Pb2SnSe3 (Cmmm), (0 1 0) surface plane, film 9.1 angstroms in thickness; r2SCAN; electron affinity (EA): 3.74 eV
K2AuBr5 (I4mm); r2SCAN (remark: doubtful); effective mass of electrons: 0.54 m_e
PdAuAg4 (C2/m), neutral Ag vacancy (next to 7 Ag, 2 Au and 3 Pd), 36-atom cell; HSE06; DOS near E_F (about ±0.4 eV): 0.227 states/eV per atom
Cr2GaN MAX phase, Ni_Cr, substitution level 1/16; BEEF-vdW (remark: doubtful: the cells may be in different spin or electronic states, so their differences needn't come from the stated change); DOS near E_F (about ±0.4 eV): 0.730 states/eV per atom; electron spin polarization in an energy window around E_F: 13.46 %; total spin moment m_s of the cell: 9.261 μ_B; largest atomic spin magnetic moment: 1.875 μ_B
NbW3S6Te2 (P3m1), Cl_S (site 2 of 6), substitution level 1/18; r²SCAN+D3(BJ); DOS near E_F (about ±0.4 eV): 0.226 states/eV per atom
TaCu5 (P4/mmm), (101) surface, 5.2 Å film; PBEsol; electron work function: 4.64 eV
Sr3Bi2 (R-3); PBEsol; Voigt–Reuss–Hill shear modulus: 17.16 GPa; Young's modulus (Voigt–Reuss–Hill average): 42.96 GPa; c11: 56.99 GPa; c12: 22.60 GPa; c13: 14.90 GPa
Ag5Pb2O6 (P-31m), Cd_Ag (3-fold site), substitution level 1/10; r2SCAN; DOS near E_F (about ±0.4 eV): 0.136 states/eV per atom
La3Ru2Cu4 (C2/m); HSE06 (remark: doubtful: it includes the strain energy of another functional's geometry); formation energy from the elements: -0.12 eV/atom
NiAl2Ru2 (P4/m); optB88-vdW; DOS near E_F (about ±0.4 eV): 0.654 states/eV per atom
V10Co (C2/m), (100) surface, 10.4 Å film; MEAM (force field); surface energy γ: 2.71 J m-2
Pd5Se2 (P-1), P_Se, substitution level 1/8; HSE06; DOS near E_F (about ±0.4 eV): 0.389 states/eV per atom
Hf2Ta3Nb2C7 (R-3m), Mn_Nb, 16.7% Mn substitution; r2SCAN; a-axis lattice constant: 3.186 Å; lattice parameter c: 54.61 Å; mean dopant–neighbour distance over the 6 closest atoms: 2.197 Å; atomic volume change ΔΩ/Ω_0: -0.631 %
21R-SiC, Se_Si (site 1 of 7), 14.3% Se substitution; PBEsol (remark: doubtful: the cell isn't fully relaxed); computed gap between the highest occupied and lowest unoccupied levels: 0.000 eV
MoSTe (Pmmn), sheet, 2 layers; rVV10; ionization potential: 5.11 eV
HfScZnAl3 (R3m); PET-OMAD-S (machine-learned potential); V/N: 16.9 Å^3/atom